First-principles data

Mn3 O12 P3 Pb1 (Imma, orthorhombic)
functional: HSE06
sizes of the largest moments within atomic spheres (Mn): 4.25 μB

In1 Ru2 Y2 (P4/mbm, tetragonal)
functional: r²SCAN
interband ε2 (0.5 eV): 31
interband ε2 (0.75 eV): 40
interband ε2 (1 eV): 33
interband ε2 (1.25 eV): 27
interband ε2 (1.5 eV): 36
interband ε2 (2 eV): 27

La6PtP2Se3 (C2/m)
functional: r²SCAN+rVV10
mean Bader basin volume (La): 22.7 Å³
mean Bader basin volume (Pt): 34.6 Å³
mean Bader basin volume (P): 32.0 Å³
mean Bader basin volume (Se): 33.5 Å³

Ag1 F6 Ir1 Sr1 (P-31c, trigonal)
functional: r²SCAN shifted to the HSE06 gap
onset of direct absorption at 1 per μm: 4.10 eV
calculated onset above band gap: 0.33 eV
onset of direct absorption at 10 per μm: 5.54 eV
direct absorption at 589 nm: 0.00 per μm
efficiency of an ideal solar cell 0.5 μm thick by direct absorption: 0.0 %

Al5 Bi3 O12 (Ia-3d, cubic)
functional: r²SCAN+SOC
valence spin splitting: 0.00 meV
valence spin splitting coefficient α: 0.00 eV Å
conduction spin splitting: 0.00 meV
conduction spin splitting coefficient α: 0.00 eV Å

Ni1 Ru1 Sc1 Y1 (F-43m, cubic)
functional: r²SCAN
nearest neighbours (Sc–Ni): 2.84 Å
nearest neighbours (Y–Ni): 2.84 Å
nearest neighbours (Y–Ru): 2.84 Å

Gd1 In1 (Pmmm, orthorhombic)
functional: r²SCAN
interband ε2 (3 eV): 13
interband ε2 (5 eV): 7.3

Ca4 Sn15 Sr1 (P4/mmm, tetragonal)
functional: r²SCAN
energy of formation: -0.36 eV/atom

Br2 Lu1 S2 Sc1 (Pmm2, orthorhombic)
functional: HSE06
calculated least direct gap: 3.30 eV
calculated band gap with spin-orbit coupling: 3.13 eV

pyrite-type PdS2 (Pa-3)
functional: r²SCAN
interband ε2 (0.5 eV): 26
interband ε2 (0.75 eV): 24
interband ε2 (1 eV): 17
interband ε2 (1.25 eV): 8.4
interband ε2 (1.5 eV): 3.7
interband ε2 (2 eV): 3.8

Cu1 Sc1 Zr2 (I4/mmm, tetragonal)
functional: r²SCAN
quadrupole coupling size (Cu): 11.6 MHz
highest NQR line (Cu): 5.78 MHz

Ni1 O8 Re2 (C2/m, monoclinic)
functional: r²SCAN+U+rVV10
field gradient Vzz (Ni): -0.89 ×10²¹ V/m²
field gradient's asymmetry (Ni): 0.16
quadrupole coupling size (Ni): 3.49 MHz
highest NQR line (Ni): 1.75 MHz
field gradient Vzz (Re): 7.88 ×10²¹ V/m²
field gradient's asymmetry (Re): 0.99